Computed values

Formula	Space group	Case	Theory	Calculated Eg (direct) [eV]	expt.
NaAgClBr	R3m	(0001)-plane biaxial strain: +1.5%, cell clamped out of plane	HSE06@PBE	3.655	-
β-HGaO2	-	(001) biaxial strain, ε = +1%	HSE06@PBE	4.888	HGaO2 (α, orthorhombic, Pnma): optical gap 5.27 eV (direct allowed, sol-gel film on quartz annealed at 300 C, UV-VIS absorption)
Ba3SrO2I4	Cm	-	LDA	3.087	-
19H-SiC	P3m1	under uniaxial strain of +4.5% in the [0001] direction	HSE06@PBE	4.076	unstrained SiC (3C, F-43m): smallest direct gap 6.0 eV (298 K)
SbAsN2	-	free-standing 2D crystal, biaxially strained in plane by +1.5%	HSE06@PBE	2.654	-
Rb5AgTe3	P-62m	-	HSE06@PBE	1.870	-
Mg2CdZnO4	P3m1	-	GGA-PBEsol	0.726	-
GaAlPAs	Pmm2	uniaxial ε_[010] = -2.4%, ε⊥ = 0	PBE0@PBE	2.557	-
KNbO3	Pm-3m	under uniaxial strain of -0.8% in the [111] direction	GW (G0W0@PBE)	3.083	-
PbHgSeTe	P3m1	-	GGA-PBE	0.482	-
ZnSiN2	P3m1	-	GW (G0W0@PBE)	1.973	-
nitratine (NaNO3)	-	(0001) biaxial strain, ε = -1.2%	HSE06@PBE	5.510	-
CsKCl2	Cmcm	lattice parameters set to CsAgCl2 values	PBE0@PBE	6.918	-
cubic AlLaO3	-	under uniaxial strain of +1% in the [110] direction	GW (G0W0@PBE)	4.834	unstrained AlLaO3 (perovskite, R-3c): band gap 5.6 eV
HfSi3O8	P2	(001) biaxial strain, ε = -1.5%	HSE06@PBE	6.874	-
Li4PbSe2I2	P4/mmm	-	HSE06@PBE	1.457	-